tetragonal Co2CuAl2 [I4/mmm, No. 139] by DFT (PBE) → unit cell dimension a 2.856 Å, calculated density 6.371 g/cm³, average nearest-neighbor distance ⟨dNN⟩ 2.491 Å
monoclinic CsRbCl8 [Pc, No. 7], -1.5% isotropic strain within the (100) plane by DFT (PBE) (remark: doubtful) → unit cell dimension a 9.577 Å, length of lattice vector c 10.18 Å, distance from cesium to the furthest atom in its first coordination sphere 4.334 Å, ε⊥ (normal to the (100) plane) 2.277 %
monoclinic K2PbSnO3 [C2, No. 5], +1% isotropic strain within the (001) plane by DFT (PBEsol) → unit cell dimension a 11.86 Å, b lattice parameter 8.438 Å, length of lattice vector c 8.370 Å, calculated density 5.060 g/cm³, average nearest-neighbor distance ⟨dNN⟩ 2.299 Å, shortest center-to-vertex distance in the K coordination polyhedron 2.793 Å
monoclinic Cr5Fe6AlO16 [Cm, No. 8] by PBE+U → unit cell dimension a 10.36 Å, b lattice parameter 6.051 Å, length of lattice vector c 10.44 Å, lattice angle β of the conventional cell 109.3 °
W2S3Se, sheet, +4% uniaxial strain along a shortest lattice vector by DFT (PBE) → unit cell dimension a 3.347 Å, b lattice parameter 5.519 Å, average nearest-neighbor distance ⟨dNN⟩ 2.428 Å, thickness t measured between outermost atomic centres 3.268 Å, shortest center-to-vertex distance in the Se coordination polyhedron 2.536 Å, distance from selenium to the furthest atom in its first coordination sphere 2.565 Å
orthorhombic Ni3Ag3Sn2 [Pmm2, No. 25], +0.8% [001] uniaxial strain by DFT (PBE) → unit cell dimension a 4.441 Å, b lattice parameter 5.671 Å, length of lattice vector c 5.162 Å, calculated density 9.415 g/cm³, average nearest-neighbor distance ⟨dNN⟩ 2.684 Å, shortest center-to-vertex distance in the Ni coordination polyhedron 2.627 Å
tetragonal SrSnTi2Se6 [P4/mmm, No. 123], at 4.5 GPa by DFT (PBE) → unit cell dimension a 4.903 Å, length of lattice vector c 9.804 Å, calculated density 5.465 g/cm³, average nearest-neighbor distance ⟨dNN⟩ 2.650 Å, shortest center-to-vertex distance in the Sr coordination polyhedron 3.467 Å, distance from strontium to the furthest atom in its first coordination sphere 3.513 Å
monoclinic GeSiO4 [Cc, No. 9] by DFT (PBE) → unit cell dimension a 9.963 Å, length of lattice vector c 9.880 Å, calculated density 2.397 g/cm³, lattice angle β of the conventional cell 117.5 °
tetragonal W2CrAlN2 [P4mm, No. 99], -1% isotropic strain within the (001) plane by DFT (PBEsol) → unit cell dimension a 2.861 Å, length of lattice vector c 8.143 Å, calculated density 11.83 g/cm³, average nearest-neighbor distance ⟨dNN⟩ 2.157 Å, shortest center-to-vertex distance in the W coordination polyhedron 2.051 Å, distance from tungsten to the furthest atom in its first coordination sphere 2.218 Å
3C-SiC [F-43m] by DFT (PBE) → unit cell dimension a 4.386 Å, calculated density 3.156 g/cm³, average nearest-neighbor distance ⟨dNN⟩ 1.899 Å, shortest center-to-vertex distance in the Si coordination polyhedron 1.899 Å, distance from silicon to the furthest atom in its first coordination sphere 1.899 Å [measured: a = 4.36 Å (3C, 300 K), density = 3.2 g/cm³ (β, powder)]
orthorhombic PtNiGeSi [Pmc2_1, No. 26], +1% isotropic strain within the (001) plane by DFT (PBEsol) → unit cell dimension a 3.551 Å, b lattice parameter 5.953 Å, length of lattice vector c 5.361 Å, calculated density 10.39 g/cm³, average nearest-neighbor distance ⟨dNN⟩ 2.349 Å, shortest center-to-vertex distance in the Si coordination polyhedron 2.339 Å
trigonal LuGaO3 [P3m1, No. 156] by DFT (PBEsol) (remark: doubtful) → unit cell dimension a 3.303 Å, length of lattice vector c 6.315 Å, average nearest-neighbor distance ⟨dNN⟩ 1.967 Å